When the (100) ordered Ga0.5Al0.5N surface (#31) (6.3 Å film) is calculated with PBE, the mean NN distance is 1.849 Å, the distance between the top and bottom atomic planes of the slab is 4.854 Å and the minimum interatomic distance is 1.795 Å. We ran r2SCAN+D3(BJ) on a 2D form of I-WCu2S4 (2 layers) and found that its mean NN distance is 2.251 Å, its thickness d from the bottommost to the topmost atom is 7.683 Å and its mean layer spacing is 5.099 Å. When the (10-10) PdFe surface (#166) (3.9 Å film) is calculated with PBE, the mean NN distance is 2.499 Å, the distance between the top and bottom atomic planes of the slab is 2.910 Å and the minimum interatomic distance is 2.338 Å. When the (100) Ti2CSi surface (#44) (5.9 Å film) is calculated with PBEsol, the mean NN distance is 2.079 Å, the distance between the top and bottom atomic planes of the slab is 4.899 Å and the minimum interatomic distance is 1.909 Å. When a 2D form of ReSTe (#160) (1 layer) is calculated with PBE+D3(BJ), the mean NN distance is 2.509 Å, the thickness d from the bottommost to the topmost atom is 3.569 Å and the a is 3.211 Å. We ran LDA on the (11-20) surface of InGaAsSb (P3m1) (6.4 Å film) and found that its mean NN distance is 2.534 Å, its distance between the top and bottom atomic planes of the slab is 5.067 Å and its minimum interatomic distance is 2.422 Å. When the (111) surface of Mg3Bi (Pm-3m) (13.2 Å film) is calculated with PBEsol, the mean NN distance is 3.183 Å, the distance between the top and bottom atomic planes of the slab is 10.46 Å and the minimum interatomic distance is 3.124 Å. When the (11-20) AlSc2YN4 surface (#160) (4.8 Å film) is calculated with PBE, the mean NN distance is 2.008 Å, the distance between the top and bottom atomic planes of the slab is 4.078 Å and the minimum interatomic distance is 1.796 Å. We ran PBE on the (0001) β-Ge3N4 surface (4.7 Å film) and found that its mean NN distance is 1.802 Å, its distance between the top and bottom atomic planes of the slab is 3.831 Å and its minimum interatomic distance is 1.744 Å. When the (11-20) surface of NaLuS2 (R-3m) (3.9 Å film) is calculated with r2SCAN, the mean NN distance is 2.575 Å, the distance between the top and bottom atomic planes of the slab is 2.187 Å and the minimum interatomic distance is 2.513 Å. We ran r2SCAN on the (11-20) NiCo2Si6 surface (#164) (5.6 Å film) and found that its mean NN distance is 2.278 Å, its distance between the top and bottom atomic planes of the slab is 3.811 Å and its minimum interatomic distance is 2.261 Å. When the (001) surface of Li (Fm-3m) (6.5 Å film) is calculated with PBEsol, the mean NN distance is 3.059 Å, the distance between the top and bottom atomic planes of the slab is 4.319 Å and the minimum interatomic distance is 3.059 Å. When a 2D form of In4TeSSe2 (#8) (1 layer) is calculated with PBE+D3(BJ), the mean NN distance is 2.644 Å, the thickness d from the bottommost to the topmost atom is 5.618 Å, the a is 4.066 Å and the b-axis length is 7.014 Å. When the (110) ZrSi2-type HfSi2 surface (3.6 Å film) is calculated with PBE, the mean NN distance is 2.472 Å, the distance between the top and bottom atomic planes of the slab is 2.239 Å and the minimum interatomic distance is 2.395 Å. When the (010) surface of Pb2STe (C2/m) (11.0 Å film) is calculated with PBEsol, the mean NN distance is 2.891 Å, the distance between the top and bottom atomic planes of the slab is 9.217 Å and the minimum interatomic distance is 2.779 Å. When the (11-20) FeSb surface (#194) (6.0 Å film) is calculated with PBE, the mean NN distance is 2.569 Å, the distance between the top and bottom atomic planes of the slab is 4.112 Å and the minimum interatomic distance is 2.502 Å.